Computed values

[DFT-PBEsol] high-pressure delta-vanadium pentoxide, +3% shear strain between [001] and [010]: strain energy per atom = 1.439 meV per atom, shear component of the stress tensor = 1.520 GPa
[DFT-r2SCAN] ordered Cd₀.₂₅Zn₀.₇₅O (space group No. 115), -1% uniaxial strain along [001]: strain energy per atom = 0.187 meV per atom, uniaxial stress σ (positive in tension) = -0.459 GPa
[PBEsol+D3(BJ)] CZTS (space group No. 82), +1.2% biaxial strain in the (001) plane: strain energy per atom = 1.500 meV per atom, mean biaxial stress (tension positive) = 1.001 GPa
[r²SCAN+D3(BJ)+SOC] 3R-tungsten disulfide (space group No. 160), +4.5% shear strain between [11-20] and [0001]: strain energy per atom = 1.837 meV per atom, shear component of the stress tensor = 0.720 GPa
[PET-OMat-S (machine-learned potential)] orthorhombic barium disilicide (space group No. 62), +1.5% uniaxial strain along [001], other dimensions held: strain energy per atom = 1.035 meV per atom, uniaxial stress σ (positive in tension) = 0.742 GPa
[DFT (LDA)] tungsten ditelluride (space group No. 160), +3% biaxial strain in the (0001) plane, other dimensions held: strain energy per atom = 22.23 meV per atom, mean biaxial stress (tension positive) = 4.708 GPa
[DFT-r2SCAN] Ca₃Al₂As₄ (space group No. 15), +2.4% biaxial strain in the (010) plane: strain energy per atom = 8.864 meV per atom, mean biaxial stress (tension positive) = 2.228 GPa
[DFT-PBEsol] wurtzite magnesium telluride (space group No. 186), +3% biaxial strain in the (0001) plane: strain energy per atom = 10.46 meV per atom, mean biaxial stress (tension positive) = 1.628 GPa
[rigid-ion Morse (force field)] nickel germanate (space group No. 227), -1% biaxial strain in the (001) plane: strain energy per atom = 1.832 meV per atom, mean biaxial stress (tension positive) = -2.949 GPa
[DFT-r2SCAN] RbLiZnF₆ (space group No. 149), -0.75% uniaxial strain along [0001]: strain energy per atom = 0.081 meV per atom, uniaxial stress σ (positive in tension) = -0.233 GPa
[DFT-r2SCAN] K2NiF4-type Ba₂ZrO₄, +6.75% shear strain between [110] and [001]: strain energy per atom = 11.09 meV per atom, shear component of the stress tensor = 3.140 GPa
[DFT-r2SCAN] ordered Si₀.₅Ge₀.₅O₂ (space group No. 1), -0.5% biaxial strain in the (100) plane: strain energy per atom = 0.199 meV per atom, mean biaxial stress (tension positive) = -0.452 GPa